DFT results

When an In atom (bonded to 5 O; 3.54 Å from the defect) at an O vacancy with one H 2.6 Å away (charge -1; as H on metal; the missing O was bonded to 2 In and 2 Zn; the metals nearest to the vacant site are Zn at 1.6 Å, In at 1.9 Å, In at 2.1 Å, Zn at 2.5 Å and Zn at 3.5 Å) in amorphous In-Ga-Zn oxide (In:Ga:Zn = 2:1:1) is calculated with LAK on r²SCAN geometries (remark: such values missed their lab check, which had only other elements; a learned potential made the glass; metals trap two of the electrons, and in HSE06 such forms are almost never as stable as charge +1), the quadrupole coupling C_Q of ¹¹⁵In is -174 MHz. We ran r²SCAN on an In atom (bonded to 6 O; 3.36 Å from the defect) at an O vacancy holding two H (charge 0; as two H on metals; the missing O was bonded to 3 In and 1 Zn; nearest metals In at 2.2 Å, Zn at 2.2 Å, In at 2.3 Å, In at 2.5 Å and Ga at 3.2 Å) in a-InGaZnO (In:Ga:Zn = 4:1:1) (remark: such values missed their lab check, which had only other elements; a learned potential made the glass) and found that its quadrupole coupling C_Q of ¹¹⁵In is 237 MHz and its field-gradient asymmetry η is 0.34. We ran LAK on r²SCAN geometries on an In atom (bonded to 5 O; 3.87 Å from the defect) at an O vacancy holding one H (charge -1; as H on metal; the missing O was bonded to 2 In, 1 Ga and 1 Zn; nearest metals In at 2.1 Å, Zn at 2.1 Å, Ga at 2.3 Å, In at 2.9 Å and Ga at 3.4 Å) in amorphous In-Ga-Zn oxide (In:Ga:Zn = 2:3:1) (remark: such values missed their lab check, which had only other elements; a learned potential made the glass; it may ionize in a larger cell; metals trap two of the electrons, and in HSE06 such forms are almost never as stable as charge +1) and found that its quadrupole coupling C_Q of ¹¹⁵In is 192 MHz. When an In atom (bonded to 6 O; 3.96 Å from the defect) at an O vacancy holding one H (charge +1; as H on metal; the missing O was bonded to 3 Ga; nearest metals Ga at 1.9 Å, Ga at 2.3 Å, Ga at 2.7 Å, Ga at 2.9 Å and Ga at 2.9 Å) in amorphous In-Ga-O with In:Ga = 1:2 is calculated with r²SCAN (remark: such values missed their lab check, which had only other elements; a learned potential made the glass), the quadrupole coupling C_Q of ¹¹⁵In is 153 MHz and the field-gradient asymmetry η is 0.14. We ran r²SCAN on an In atom (bonded to 5 O; 3.51 Å from the defect) at an O vacancy (charge 0; the missing O was bonded to 4 Zn; nearest metals Zn at 1.2 Å, Zn at 1.5 Å, Zn at 2.6 Å, Zn at 3.0 Å and Zn at 3.0 Å) in amorphous In-Zn-O with In:Zn = 1:3 (remark: such values missed their lab check, which had only other elements; a learned potential made the glass; it may ionize in a larger cell; includes a lasting rearrangement of the glass) and found that its quadrupole coupling C_Q of ¹¹⁵In is -102 MHz and its field-gradient asymmetry η is 0.48. We ran HSE06 on r²SCAN geometries on an In atom (bonded to 5 O at 2.08 to 2.34 Å) in a-InGaZnO (In:Ga:Zn = 5:1:6) (defect-free, quenched sample 7) (remark: such values missed their lab check, which had only other elements; a learned potential made the glass) and found that its quadrupole coupling C_Q of ¹¹⁵In is 258 MHz. When an In atom (bonded to 5 O; 3.60 Å from the defect) at an O vacancy holding one H (charge +1; as H on metal; the missing O was bonded to 4 Zn; nearest metals Zn at 1.9 Å, Zn at 2.0 Å, Zn at 2.1 Å, Zn at 2.1 Å and Zn at 3.5 Å) in amorphous In-Zn oxide (In:Zn = 1:5) is calculated with r²SCAN (remark: such values missed their lab check, which had only other elements; a learned potential made the glass), the quadrupole coupling C_Q of ¹¹⁵In is -154 MHz and the field-gradient asymmetry η is 0.28. When an In atom (bonded to 6 O; 3.77 Å from the defect) at interstitial H (charge -1; as H on metal; nearest metals Ga at 1.7 Å, In at 2.3 Å, Ga at 2.9 Å, Ga at 3.2 Å and In at 3.3 Å) in amorphous In-Ga-O with In:Ga = 3:1 is calculated with HSE06 on r²SCAN geometries (remark: such values missed their lab check, which had only other elements; a learned potential made the glass; usually not the lowest form at this charge), the quadrupole coupling C_Q of ¹¹⁵In is 201 MHz. We ran HSE06 on r²SCAN geometries on an In atom (bonded to 5 O; to 6 O without the defect; 2.43 Å from the defect) at an O vacancy with one H 2.5 Å away (charge -1; as H on metal; the missing O was bonded to 4 In; the metals nearest to the vacant site are In at 1.6 Å, In at 1.9 Å, In at 2.4 Å, In at 2.6 Å and Zn at 3.6 Å) in amorphous In-Zn-O with In:Zn = 2:1 (remark: such values missed their lab check, which had only other elements; a learned potential made the glass; it may ionize in a larger cell; metals trap two of the electrons, and in HSE06 such forms are almost never as stable as charge +1) and found that its quadrupole coupling C_Q of ¹¹⁵In is -62 MHz. When an In atom (bonded to 6 O at 2.07 to 2.51 Å) in amorphous In-Zn-O with In:Zn = 5:1 (defect-free, quenched sample 6) is calculated with r²SCAN (remark: such values missed their lab check, which had only other elements; a learned potential made the glass), the quadrupole coupling C_Q of ¹¹⁵In is -233 MHz and the field-gradient asymmetry η is 0.67. When an In atom (with a share of the trapped electrons; neighbours O at 2.22, 2.22, 2.25, 2.50 and 2.58 Å; nearest metal In at 2.86 Å; 1.9 Å from the defect) at an O vacancy (charge 0; the missing O was bonded to 2 In and 2 Zn; nearest metals In at 1.9 Å, In at 1.9 Å, Zn at 2.2 Å, Zn at 2.3 Å and Ga at 3.4 Å) in amorphous InGaZnO4 (cooled at 3 K/ps) is calculated with LAK on r²SCAN geometries (remark: such values missed their lab check, which had only other elements; a learned potential made the glass; the sign means little, as η is near 1), the quadrupole coupling C_Q of ¹¹⁵In is -297 MHz and the field-gradient asymmetry η is 0.93. When an In atom (bonded to 5 O at 2.04 to 2.27 Å) in amorphous In-Ga-Zn oxide (In:Ga:Zn = 1:4:1) (defect-free, quenched sample 7) is calculated with r²SCAN (remark: such values missed their lab check, which had only other elements; a learned potential made the glass; the sign means little, as η is near 1), the quadrupole coupling C_Q of ¹¹⁵In is -106 MHz and the field-gradient asymmetry η is 0.92.